Relaxed structures from a DFT study of pyridine adsorbed on fluorinated bixbyite Y2O3(111), with 9.3 F per nm²

They can include metastable forms and reference structures, such as a clean host or a free molecule. Learned potentials proposed many of the starting structures, and made any amorphous part.

A slab (C5F18H5NO63Y48), relaxed in r2SCAN+rVV10 with the first 40 atoms held:
140
Lattice="14.9658 0 0 -7.4829 12.9608 0 0 0 29" pbc="T T F"
O -0.028 6.558 5
O -1.793 9.699 5
O 1.81 9.658 5.001
O 3.585 6.307 5.317
O -3.818 6.697 5.316
O 0.222 12.912 5.317
O 9.199 3.11 5.449
O 7.665 6.412 5.45
O 10.955 0.029 5.457
O 5.573 3.434 5.451
O 2.027 3.454 5.459
O 9.457 9.473 5.458
Y 7.277 2.026 5.811
Y 9.565 5.29 5.811
Y 5.596 5.64 5.811
Y -0.003 8.639 5.75
Y -1.866 5.791 5.893
Y 3.393 8.45 5.894
Y -1.538 11.675 5.894
Y 11.103 2.109 6.04
Y 3.754 2.286 6.041
Y 1.62 5.535 6.039
Y 7.582 8.562 6.041
Y -3.504 8.785 6.039
Y 1.873 11.597 6.039
Y 0.318 2.337 6.259
Y -5.621 11.512 6.259
Y 5.294 12.068 6.259
O 1.976 0.774 6.368
O 13.301 1.325 6.368
O 7.161 10.857 6.368
O 5.379 0.816 6.641
O 11.563 4.25 6.64
O 5.496 7.889 6.642
O -0.355 4.382 6.806
O 3.86 10.463 6.805
O -3.515 11.072 6.805
O -1.696 7.598 7.076
O 1.743 7.694 7.076
O -0.058 10.624 7.076
O 7.552 2.279 7.986
O 5.679 5.307 7.972
O 9.225 5.393 7.981
O 11.058 1.89 8.207
O 3.578 2.444 8.212
O 7.792 8.617 8.211
O 1.983 5.157 8.348
O -4.043 8.648 8.346
O 2.048 12.114 8.343
O 0.323 2.216 8.428
O -5.742 11.556 8.418
O 5.407 12.132 8.424
Y 2.067 0.861 8.844
Y 11.039 4.178 8.834
Y 5.818 7.45 8.819
Y 5.593 1.317 8.902
Y 13.176 1.351 8.868
Y 7.201 10.738 8.855
Y 0.007 4.376 9.002
Y -3.712 10.756 8.994
Y 3.693 10.798 9.007
Y 9.132 1.184 9.131
Y 3.94 4.464 9.125
Y 9.36 7.297 9.127
Y 7.484 4.31 9.153
Y 1.857 7.302 9.196
Y -2.105 7.701 9.19
Y 0.236 10.919 9.188
O -3.502 12.893 9.613
F -0.001 0.005 9.699
O -1.967 3.466 9.681
O -0.194 6.564 9.684
O 1.925 9.537 9.707
O 5.447 9.507 9.67
O -1.734 9.843 9.683
O 7.261 0.04 9.757
O 11.288 6.231 9.826
O 3.918 6.671 9.83
O 5.681 3.283 9.904
O 9.339 3.309 9.954
O 7.418 6.411 9.964
O 1.935 1.199 11.14
O 7.604 10.666 11.141
O 12.923 0.992 11.167
O 0.19 4.28 11.286
O -3.924 10.686 11.313
O 3.766 11.021 11.337
O 9.456 0.946 11.395
O 3.557 4.268 11.366
O 9.383 7.71 11.375
O 1.818 7.456 11.512
O -1.956 7.653 11.509
O 0.085 10.826 11.486
O 5.573 1.135 11.592
F 11.194 4.296 11.638
F 5.662 7.565 11.643
O 7.475 4.278 11.704
Y 3.741 0.01 11.813
Y 5.626 9.824 11.825
Y 0.016 0.121 11.908
Y -1.727 3.147 11.891
Y -0.076 6.467 11.93
Y 1.905 9.694 11.945
Y -1.848 9.793 11.932
Y 7.427 0.009 11.982
Y 5.517 3.242 12.048
Y 3.644 6.405 12.018
Y -3.743 6.56 12.018
Y 9.3 3.133 12.092
Y 7.558 6.423 12.092
Y 9.31 9.755 12.241
Y 1.758 3.14 12.317
Y 11.239 0.012 12.359
O -0.088 2.042 12.929
F -1.843 5.312 12.937
F 3.807 8.721 12.922
F -0.007 8.655 13.039
F -1.991 11.819 12.999
F 5.858 11.822 12.979
F -5.703 11.992 13.021
F 11.3 2.248 13.078
F 5.479 5.456 13.089
F 9.435 5.516 13.11
F 7.436 8.692 13.133
F 7.66 1.99 13.202
F 3.619 2.125 13.197
F 1.851 5.335 13.229
F -3.835 8.655 13.228
F 1.905 11.789 13.204
H 13.295 1.143 14.572
N 11.563 0.036 14.867
C 12.651 0.679 15.315
H 2.405 11.914 15.35
C 3.271 12.419 15.762
C 12.968 0.764 16.661
H 13.86 1.295 16.967
C 3.515 12.459 17.127
C 12.126 0.163 17.585
H 2.829 11.976 17.81
H 12.345 0.212 18.645

A slab (C5F18H5NO63Y48), relaxed in r2SCAN+rVV10 with the first 40 atoms held:
140
Lattice="14.9658 0 0 -7.4829 12.9608 0 0 0 29" pbc="T T F"
O -0.028 6.558 5
O -1.793 9.699 5
O 1.81 9.658 5.001
O 3.585 6.307 5.317
O -3.818 6.697 5.316
O 0.222 12.912 5.317
O 9.199 3.11 5.449
O 7.665 6.412 5.45
O 10.955 0.029 5.457
O 5.573 3.434 5.451
O 2.027 3.454 5.459
O 9.457 9.473 5.458
Y 7.277 2.026 5.811
Y 9.565 5.29 5.811
Y 5.596 5.64 5.811
Y -0.003 8.639 5.75
Y -1.866 5.791 5.893
Y 3.393 8.45 5.894
Y -1.538 11.675 5.894
Y 11.103 2.109 6.04
Y 3.754 2.286 6.041
Y 1.62 5.535 6.039
Y 7.582 8.562 6.041
Y -3.504 8.785 6.039
Y 1.873 11.597 6.039
Y 0.318 2.337 6.259
Y -5.621 11.512 6.259
Y 5.294 12.068 6.259
O 1.976 0.774 6.368
O 13.301 1.325 6.368
O 7.161 10.857 6.368
O 5.379 0.816 6.641
O 11.563 4.25 6.64
O 5.496 7.889 6.642
O -0.355 4.382 6.806
O 3.86 10.463 6.805
O -3.515 11.072 6.805
O -1.696 7.598 7.076
O 1.743 7.694 7.076
O -0.058 10.624 7.076
O 7.552 2.279 7.986
O 5.679 5.307 7.972
O 9.225 5.393 7.981
O 11.057 1.89 8.207
O 3.578 2.444 8.213
O 7.792 8.617 8.211
O 1.983 5.156 8.348
O -4.044 8.647 8.346
O 2.048 12.114 8.343
O 0.323 2.216 8.428
O -5.742 11.556 8.418
O 5.407 12.132 8.424
Y 2.067 0.861 8.844
Y 11.039 4.177 8.834
Y 5.818 7.449 8.819
Y 5.593 1.317 8.902
Y 13.176 1.351 8.868
Y 7.201 10.738 8.855
Y 0.007 4.376 9.002
Y -3.713 10.756 8.994
Y 3.693 10.798 9.007
Y 9.132 1.184 9.131
Y 3.94 4.463 9.126
Y 9.36 7.296 9.128
Y 7.484 4.31 9.153
Y 1.857 7.302 9.196
Y -2.105 7.701 9.19
Y 0.236 10.919 9.188
O -3.503 12.893 9.613
F 0 0.005 9.7
O -1.967 3.466 9.681
O -0.195 6.563 9.684
O 1.925 9.537 9.706
O 5.447 9.507 9.669
O -1.735 9.843 9.682
O 7.261 0.04 9.757
O 11.288 6.229 9.828
O 3.918 6.671 9.831
O 5.681 3.282 9.904
O 9.34 3.31 9.955
O 7.417 6.411 9.965
O 1.935 1.199 11.14
O 7.604 10.664 11.14
O 12.923 0.992 11.167
O 0.19 4.279 11.286
O -3.924 10.685 11.313
O 3.766 11.021 11.338
O 9.456 0.947 11.395
O 3.557 4.268 11.367
O 9.383 7.709 11.376
O 1.818 7.455 11.511
O -1.956 7.653 11.509
O 0.084 10.825 11.485
O 5.572 1.134 11.591
F 11.195 4.294 11.641
F 5.662 7.565 11.643
O 7.475 4.278 11.704
Y 3.741 0.009 11.813
Y 5.626 9.823 11.824
Y 0.016 0.121 11.908
Y -1.727 3.147 11.892
Y -0.076 6.466 11.93
Y 1.904 9.693 11.944
Y -1.848 9.792 11.931
Y 7.427 0.009 11.982
Y 5.518 3.241 12.049
Y 3.644 6.404 12.018
Y -3.743 6.559 12.018
Y 9.3 3.133 12.093
Y 7.558 6.422 12.093
Y 9.31 9.755 12.241
Y 1.759 3.14 12.317
Y 11.238 0.012 12.358
O -0.088 2.042 12.93
F -1.843 5.312 12.937
F 3.806 8.721 12.922
F -0.007 8.655 13.04
F -1.991 11.819 12.999
F 5.86 11.821 12.976
F -5.703 11.992 13.021
F 11.301 2.244 13.084
F 5.479 5.456 13.09
F 9.435 5.515 13.11
F 7.436 8.692 13.133
F 7.657 1.991 13.201
F 3.619 2.125 13.198
F 1.851 5.335 13.229
F -3.835 8.655 13.228
F 1.9 11.791 13.2
H 13.282 1.134 14.587
N 11.564 0.003 14.866
C 12.656 0.634 15.322
H 2.424 11.848 15.331
C 3.294 12.339 15.749
C 13 0.659 16.664
H 13.894 1.181 16.977
C 3.567 12.316 17.109
C 12.182 0.006 17.576
H 2.899 11.794 17.781
H 12.424 0.004 18.631

A slab (C5F18H5NO63Y48), relaxed in r2SCAN+rVV10 with the first 40 atoms held:
140
Lattice="14.9658 0 0 -7.4829 12.9608 0 0 0 29" pbc="T T F"
O -0.028 6.558 5
O -1.793 9.699 5
O 1.81 9.658 5.001
O 3.585 6.307 5.317
O -3.818 6.697 5.316
O 0.222 12.912 5.317
O 9.199 3.11 5.449
O 7.665 6.412 5.45
O 10.955 0.029 5.457
O 5.573 3.434 5.451
O 2.027 3.454 5.459
O 9.457 9.473 5.458
Y 7.277 2.026 5.811
Y 9.565 5.29 5.811
Y 5.596 5.64 5.811
Y -0.003 8.639 5.75
Y -1.866 5.791 5.893
Y 3.393 8.45 5.894
Y -1.538 11.675 5.894
Y 11.103 2.109 6.04
Y 3.754 2.286 6.041
Y 1.62 5.535 6.039
Y 7.582 8.562 6.041
Y -3.504 8.785 6.039
Y 1.873 11.597 6.039
Y 0.318 2.337 6.259
Y -5.621 11.512 6.259
Y 5.294 12.068 6.259
O 1.976 0.774 6.368
O 13.301 1.325 6.368
O 7.161 10.857 6.368
O 5.379 0.816 6.641
O 11.563 4.25 6.64
O 5.496 7.889 6.642
O -0.355 4.382 6.806
O 3.86 10.463 6.805
O -3.515 11.072 6.805
O -1.696 7.598 7.076
O 1.743 7.694 7.076
O -0.058 10.624 7.076
O 7.552 2.28 7.986
O 5.679 5.307 7.972
O 9.224 5.394 7.981
O 11.057 1.89 8.207
O 3.578 2.444 8.213
O 7.792 8.618 8.211
O 1.983 5.157 8.348
O -4.044 8.648 8.346
O 2.048 12.114 8.343
O 0.323 2.216 8.428
O -5.743 11.556 8.418
O 5.407 12.132 8.424
Y 2.067 0.861 8.844
Y 11.039 4.178 8.834
Y 5.818 7.45 8.819
Y 5.593 1.317 8.902
Y 13.176 1.351 8.868
Y 7.201 10.738 8.855
Y 0.007 4.376 9.002
Y -3.713 10.756 8.994
Y 3.693 10.798 9.007
Y 9.131 1.184 9.13
Y 3.94 4.464 9.126
Y 9.359 7.297 9.127
Y 7.483 4.31 9.153
Y 1.857 7.302 9.196
Y -2.105 7.701 9.19
Y 0.236 10.919 9.188
O -3.503 12.893 9.613
F -0.001 0.005 9.699
O -1.967 3.467 9.681
O -0.195 6.564 9.684
O 1.925 9.537 9.707
O 5.447 9.508 9.671
O -1.735 9.843 9.682
O 7.26 0.04 9.757
O 11.287 6.231 9.826
O 3.918 6.671 9.831
O 5.681 3.283 9.904
O 9.339 3.31 9.954
O 7.417 6.411 9.964
O 1.935 1.199 11.14
O 7.602 10.668 11.143
O 12.923 0.992 11.166
O 0.19 4.28 11.286
O -3.925 10.686 11.313
O 3.765 11.021 11.338
O 9.456 0.947 11.394
O 3.556 4.268 11.366
O 9.382 7.711 11.375
O 1.817 7.455 11.511
O -1.957 7.654 11.509
O 0.084 10.825 11.485
O 5.573 1.135 11.593
F 11.194 4.297 11.636
F 5.662 7.566 11.643
O 7.474 4.278 11.705
Y 3.741 0.01 11.814
Y 5.625 9.825 11.826
Y 0.015 0.121 11.908
Y -1.728 3.148 11.891
Y -0.076 6.467 11.93
Y 1.904 9.694 11.945
Y -1.849 9.793 11.931
Y 7.427 0.009 11.981
Y 5.517 3.242 12.049
Y 3.643 6.405 12.018
Y -3.743 6.561 12.018
Y 9.3 3.133 12.091
Y 7.557 6.423 12.093
Y 9.309 9.755 12.242
Y 1.758 3.14 12.317
Y 11.238 0.012 12.358
O -0.089 2.042 12.93
F -1.844 5.313 12.937
F 3.806 8.72 12.921
F -0.008 8.656 13.039
F -1.991 11.82 12.999
F 5.854 11.826 12.982
F -5.703 11.992 13.021
F 11.3 2.251 13.076
F 5.479 5.456 13.09
F 9.435 5.516 13.11
F 7.436 8.693 13.134
F 7.661 1.989 13.203
F 3.619 2.125 13.198
F 1.85 5.335 13.229
F -3.836 8.655 13.228
F 1.9 11.79 13.2
H 13.299 1.11 14.581
N 11.53 0.062 14.869
C 12.617 0.701 15.324
H 2.326 12.012 15.345
C 3.189 12.516 15.763
C 12.885 0.855 16.674
H 13.778 1.38 16.986
C 3.382 12.627 17.132
C 11.991 0.328 17.597
H 2.657 12.202 17.812
H 12.171 0.433 18.66

A slab (C5F18H5NO63Y48), relaxed in r2SCAN+rVV10 with the first 40 atoms held:
140
Lattice="14.9658 0 0 -7.4829 12.9608 0 0 0 29" pbc="T T F"
O -0.028 6.558 5
O -1.793 9.699 5
O 1.81 9.658 5.001
O 3.585 6.307 5.317
O -3.818 6.697 5.316
O 0.222 12.912 5.317
O 9.199 3.11 5.449
O 7.665 6.412 5.45
O 10.955 0.029 5.457
O 5.573 3.434 5.451
O 2.027 3.454 5.459
O 9.457 9.473 5.458
Y 7.277 2.026 5.811
Y 9.565 5.29 5.811
Y 5.596 5.64 5.811
Y -0.003 8.639 5.75
Y -1.866 5.791 5.893
Y 3.393 8.45 5.894
Y -1.538 11.675 5.894
Y 11.103 2.109 6.04
Y 3.754 2.286 6.041
Y 1.62 5.535 6.039
Y 7.582 8.562 6.041
Y -3.504 8.785 6.039
Y 1.873 11.597 6.039
Y 0.318 2.337 6.259
Y -5.621 11.512 6.259
Y 5.294 12.068 6.259
O 1.976 0.774 6.368
O 13.301 1.325 6.368
O 7.161 10.857 6.368
O 5.379 0.816 6.641
O 11.563 4.25 6.64
O 5.496 7.889 6.642
O -0.355 4.382 6.806
O 3.86 10.463 6.805
O -3.515 11.072 6.805
O -1.696 7.598 7.076
O 1.743 7.694 7.076
O -0.058 10.624 7.076
O 7.549 2.286 7.984
O 5.687 5.309 7.972
O 9.229 5.404 7.985
O 11.054 1.892 8.204
O 3.579 2.445 8.21
O 7.797 8.62 8.217
O 1.981 5.154 8.342
O 2.048 12.114 8.342
O 0.319 2.217 8.424
O -4.04 8.642 8.354
O -5.744 11.554 8.421
O 5.407 12.133 8.424
Y 2.067 0.864 8.84
Y 11.038 4.178 8.83
Y 5.823 7.448 8.823
Y 5.587 1.319 8.901
Y 13.177 1.357 8.856
Y 7.205 10.743 8.87
Y 0.006 4.377 9.001
Y -3.722 10.751 9.008
Y 3.692 10.785 8.993
Y 9.123 1.187 9.116
Y 3.94 4.467 9.118
Y 7.487 4.313 9.156
Y 1.854 7.304 9.193
Y 9.361 7.304 9.153
Y -2.104 7.697 9.193
Y 0.235 10.919 9.191
O -3.505 12.889 9.61
F -0.003 0.008 9.697
O -1.97 3.471 9.684
O -0.191 6.562 9.677
O 1.92 9.538 9.707
O 5.459 9.509 9.666
O -1.733 9.845 9.691
O 7.252 0.039 9.75
O 11.284 6.217 9.847
O 3.909 6.672 9.812
O 5.681 3.288 9.9
O 9.345 3.312 9.963
O 7.427 6.411 9.971
O 12.912 0.999 11.143
O 1.935 1.225 11.114
O 7.581 10.702 11.206
O 0.185 4.286 11.284
O -3.933 10.682 11.34
O 3.77 11.017 11.296
O 9.445 0.938 11.367
O 3.558 4.277 11.357
O 9.388 7.718 11.422
O 1.821 7.466 11.511
O -1.941 7.643 11.493
O 0.104 10.841 11.506
O 5.567 1.144 11.584
F 5.639 7.55 11.588
O 7.472 4.272 11.713
F 11.204 4.255 11.709
Y 3.727 0.013 11.808
Y 5.623 9.815 11.819
Y 0.012 0.133 11.905
Y -1.713 3.149 11.901
Y -0.07 6.469 11.928
Y -1.849 9.785 11.934
Y 7.406 0.02 11.975
Y 5.508 3.25 12.044
Y 3.643 6.409 12.008
Y -3.732 6.552 12.026
Y 1.913 9.698 11.953
Y 9.29 3.129 12.102
Y 7.553 6.43 12.099
Y 11.231 0.009 12.256
Y 1.76 3.144 12.309
Y 9.314 9.765 12.353
O -0.081 2.053 12.904
F -1.831 5.318 12.947
F 3.817 8.727 12.919
F -0.01 8.657 13.041
F -1.989 11.826 12.994
F 5.756 11.869 13.047
F -5.685 12.107 12.974
F 5.477 5.468 13.088
F 9.431 5.506 13.115
F 7.337 8.653 13.087
F 7.667 1.975 13.206
F 3.62 2.135 13.191
F 11.266 2.127 13.154
F 1.853 5.343 13.219
F -3.72 8.627 13.208
F 2.042 11.796 13.248
H 7.327 10.835 14.641
N -5.757 10.009 14.872
H -3.905 9.232 15.294
C 8.109 10.601 15.356
C -4.774 9.71 15.729
C 7.948 10.914 16.695
H 7.039 11.395 17.028
C -4.852 9.989 17.086
C -5.994 10.603 17.578
H -4.027 9.729 17.735
H -6.084 10.837 18.632
